{"formula": "cobalt(II) iodate", "sg": "P3", "xc": "r2SCAN+U", "density [g/cm³]": 5.22, "energy above competing phases [meV/atom]": 17, "observed": "Co(IO3)2 (phase not stated): density 5.09 g/cm³ (298 K)"}
{"formula": "Ru2NbIn", "sg": "Fm-3m", "xc": "r²SCAN", "density [g/cm³]": 10.68, "energy above competing phases [meV/atom]": -92, "cohesive energy [eV/atom]": 5.72}
{"formula": "alpha-beryllium oxide", "xc": "r²SCAN", "density [g/cm³]": 3.02, "energy above competing phases [meV/atom]": -2959, "cohesive energy [eV/atom]": 6.28, "observed": "density 3.01 g/cm³ (α), cohesive energy 1183.1 kJ/mol (298.15 K, enthalpy of atomisation at 298 K)"}
{"formula": "ScMg3", "sg": "I-43m", "xc": "r²SCAN", "density [g/cm³]": 2.10, "energy above competing phases [meV/atom]": 47, "states at Fermi level [per eV per atom]": 0.65}
{"formula": "NiCu7", "sg": "Fm-3m", "xc": "r²SCAN", "density [g/cm³]": 9.27, "energy above competing phases [meV/atom]": 6, "cohesive energy [eV/atom]": 3.98, "states at Fermi level [per eV per atom]": 0.30}
{"formula": "Ag2Nb2WO8F2", "sg": "Aem2", "xc": "r2SCAN+rVV10", "density [g/cm³]": 6.81, "cohesive energy [eV/atom]": 5.80}
{"formula": "Tl3TeO3F3", "sg": "Cm", "xc": "r²SCAN", "density [g/cm³]": 7.28, "cohesive energy [eV/atom]": 3.46}
{"formula": "SrCa15YCu31O64", "sg": "P1", "xc": "r2SCAN+U", "density [g/cm³]": 5.05}
{"formula": "Ti2TcAl", "sg": "Pmma", "xc": "r²SCAN", "density [g/cm³]": 5.93, "energy above competing phases [meV/atom]": 6, "states at Fermi level [per eV per atom]": 0.27}
{"formula": "BaCaLuSn2Se", "sg": "Pmmn", "xc": "r2SCAN+rVV10", "density [g/cm³]": 6.18, "energy above competing phases [meV/atom]": 86, "cohesive energy [eV/atom]": 4.34, "states at Fermi level [per eV per atom]": 0.42}
{"formula": "Sc2TiTa2S", "sg": "P4/nmm", "xc": "PBEsol", "density [g/cm³]": 7.94, "energy above competing phases [meV/atom]": 112, "states at Fermi level [per eV per atom]": 0.93}
{"formula": "CsGaTe2", "sg": "C2/c", "xc": "r2SCAN+rVV10", "density [g/cm³]": 4.79, "energy above competing phases [meV/atom]": 30, "cohesive energy [eV/atom]": 3.07}
{"formula": "Cu2MgSiSe4", "sg": "I-42m", "xc": "r2SCAN+rVV10", "density [g/cm³]": 4.75, "energy above competing phases [meV/atom]": 22, "cohesive energy [eV/atom]": 3.84, "observed": "Cu2MgSiSe4 (phase not stated): density 4.676 g/cm³ (single crystal, orthorhombic, calculated from X-ray cell)"}
{"formula": "V3Cu4", "sg": "I4/mmm", "xc": "r²SCAN", "density [g/cm³]": 7.73, "energy above competing phases [meV/atom]": 27, "cohesive energy [eV/atom]": 4.20, "states at Fermi level [per eV per atom]": 0.51}
{"formula": "Mn4CoGeB2", "sg": "I4/mcm", "xc": "revTPSS", "density [g/cm³]": 7.59, "states at Fermi level [per eV per atom]": 0.59}
{"formula": "Fe4Co2GaSb2", "sg": "Cmcm", "xc": "r²SCAN", "density [g/cm³]": 7.64, "energy above competing phases [meV/atom]": 228, "cohesive energy [eV/atom]": 3.94, "states at Fermi level [per eV per atom]": 0.46}
{"formula": "SrCe2O4", "sg": "Cmcm", "xc": "r²SCAN", "density [g/cm³]": 6.15, "energy above competing phases [meV/atom]": 44, "cohesive energy [eV/atom]": 6.43}
{"formula": "Ca2Ni3", "sg": "P-3m1", "xc": "r2SCAN+rVV10", "density [g/cm³]": 3.88, "energy above competing phases [meV/atom]": 43, "cohesive energy [eV/atom]": 3.89, "states at Fermi level [per eV per atom]": 0.70}
{"formula": "Na4CaOs3O12", "sg": "P-6", "xc": "r²SCAN", "density [g/cm³]": 6.08, "energy above competing phases [meV/atom]": 27, "cohesive energy [eV/atom]": 4.86}
{"formula": "In2Sn2O7", "sg": "Fd-3m", "xc": "r²SCAN", "density [g/cm³]": 7.17, "energy above competing phases [meV/atom]": 100, "cohesive energy [eV/atom]": 4.60}
{"formula": "La2Zn2O5", "sg": "Pnma", "xc": "r2SCAN+U", "density [g/cm³]": 6.49, "energy above competing phases [meV/atom]": 52}
{"formula": "Hf5Pd25Te8", "sg": "I4/m", "xc": "r²SCAN", "density [g/cm³]": 9.41, "energy above competing phases [meV/atom]": 51, "cohesive energy [eV/atom]": 4.61, "states at Fermi level [per eV per atom]": 0.31}
{"formula": "rhombohedral sodium niobate", "sg": "R3c", "xc": "r2SCAN+rVV10", "density [g/cm³]": 4.60, "energy above competing phases [meV/atom]": -51, "cohesive energy [eV/atom]": 6.07, "observed": "NaNbO3 (orthorhombic, Pbcm): density 4.55 g/cm³"}
{"formula": "SrCaTe2", "sg": "R-3m", "xc": "r2SCAN+rVV10", "density [g/cm³]": 4.62, "energy above competing phases [meV/atom]": 6, "cohesive energy [eV/atom]": 4.27}